Calculated properties

hybrid DFT (HSE06) run on Si-I, complex formed by substitutional Pt and substitutional Se (PtSi–SeSi), most stable configuration of each charge state (remark: the spin is unsure) finished: lowest eigenvalue of the elastic dipole tensor in charge state 0 (positive for lattice expansion) = -9.5 eV, P2 (q = 0), elastic dipole tensor eigenvalue with P1 ≤ P2 ≤ P3 (positive for expansion) = 5.8 eV, largest eigenvalue of the defect force-dipole tensor at charge 0 (positive when the defect expands the lattice) = 7.1 eV